Computed values

Formula & Symmetry & System & Functional & Remark & Result \\
\hline
Ba₂Au₅Ga & I4mm & (100) slab, t_film = 13.0 Å & HSE12 & doubtful: it includes the strain energy of another functional's geometry & surface formation energy 0.65 J/m² \\
Fe₂Pt₃Al & Cmmm & (010) slab, t_film = 17.5 Å & HISS & - & density of electronic states g(E) within roughly 0.2 eV on either side of the Fermi level 0.239 states/eV per atom; spin polarisation in the vicinity of the Fermi level -13.85 %; largest atomic spin magnetic moment 3.535 Bohr magnetons \\
HgZn3S3Te & P3m1 & - & EV93 & - & conduction-band effective mass 0.15 m_e \\
MgCu2Se2 & R-3m & (11-20) surface, 11.7 Å film & optB86b-vdW & - & conduction band minimum below the vacuum level 4.55 eV \\
ScTaCo₂Bi₂ & Pmn2₁ & (100) slab, t_film = 4.3 Å & r2SCAN meta-GGA & - & conduction band minimum below the vacuum level 3.80 eV \\
MgSnO2 & Fmm2 & neutral O vacancy (site 2 of 2), 36-atom cell & HSE06 hybrid DFT & - & mean radial shift ⟨Δr⟩ of the defect's first neighbours (negative if inward) -0.012 Å; maximum atomic displacement in the host lattice 0.168 Å \\
CuNi2AlTe4 & I-4 & - & PET-OMat-S (machine-learned potential) & - & transverse sound velocity v_t of the polycrystalline aggregate 1.288 km/s; elastic-constant Debye temperature T_D 147.9 K \\
Sc₈C₃N & R3̄m & neutral nitrogen monovacancy (VN), 48-atom cell, chemical potentials of the pure elements & GAM & doubtful: it includes the strain energy of another functional's geometry & ΔE_f 2.78 eV \\
Sc₃SiS₂ & Immm & neutral sulfur self-interstitial (Sᵢ), 30-atom cell, chemical potentials of the pure elements & DFT (PBEsol) & - & ΔE_f 1.42 eV \\
LaPd₃Ni₂ & P6/mmm & - & DFT (PBEsol) & - & average volume per atom 16.3 Å^3/atom \\
Co8P8Te5Se3 & P1 & - & SevenNet-0 (machine-learned potential) & - & transverse sound velocity v_t of the polycrystalline aggregate 2.320 km/s; elastic-constant Debye temperature T_D 308.3 K \\
Au2Ag & I4/mmm & neutral Ag vacancy, 27-atom cell & r2SCAN meta-GGA & - & density of electronic states g(E) within roughly 0.4 eV on either side of the Fermi level 0.252 states/eV per atom \\
Mn2CoAl & P4mm & Rh substituting for Co, 1 in 8 & r2SCAN meta-GGA & - & density of electronic states g(E) within roughly 0.4 eV on either side of the Fermi level 0.625 states/eV per atom; spin polarisation in the vicinity of the Fermi level -22.56 %; total spin magnetic moment of the cell 62.07 Bohr magnetons; largest atomic spin magnetic moment 3.545 Bohr magnetons \\
ScAu₃ & Pmmn & (100) slab, t_film = 7.2 Å & DFT-LDA & - & work function 4.78 eV \\
HfCoAl & P31m & - & r2SCAN meta-GGA & - & lattice parameter a 6.883 Å; lattice constant c 3.324 Å \\
ordered ZrS₀.₅Se₁.₂₅Te₀.₂₅ & P3m1 & sulfur-site arsenic (AsS) (site 1 of 2), 1 out of 6 & r2SCAN+D3(BJ) & - & substitution energy 2.74 eV \\
ZrTi₂MoN₂ & P2/m & neutral hydrogen at an interstitial site (Hᵢ), 24-atom cell, chemical potentials of the pure elements & r2SCAN+SOC & - & ΔE_f -0.40 eV \\
Pu2Pt & Pnma & (001) surface, 4.6 Å film & PBEsol+SOC & - & surface formation energy 1.15 J/m² \\
MgTi₄N₅ & Immm & neutral antisite titanium on the magnesium sublattice (TiMg), periodic cell with 50 atoms & DFT (PBEsol) & - & density of electronic states g(E) within roughly 0.4 eV on either side of the Fermi level 0.322 states/eV per atom \\
Pb₃CdSSe₃ & Cm & - & HSE06 hybrid DFT & - & minimum nearest-neighbour distance 2.807 Å \\
Mo₂Ru₄CuAl & R3̄m & (112̄0) slab, t_film = 10.6 Å & BEEF-vdW & - & work function 4.95 eV \\
HfPt₂S₂Se₄ & C2/m & 2D slab, 1-layer-thick film & HSE06+D3 & - & mean NN distance 2.471 Å; out-of-plane distance between the outermost atoms 3.131 Å; lattice parameter a 3.651 Å; b-axis lattice constant 18.31 Å \\
SrPdZnGa & R3m & neutral palladium monovacancy (VPd), 32-atom cell, chemical potentials of the pure elements & vdW-DF2 & doubtful: it includes the strain energy of another functional's geometry & ΔE_f 1.09 eV \\
zircon-type GdVO₄ & - & - & DD-RSH-CAM & - & calculated largest E_g near the Fermi energy 5.846 eV; calculated energy gap between occupied and unoccupied states 5.846 eV; largest atomic spin magnetic moment 6.920 Bohr magnetons \\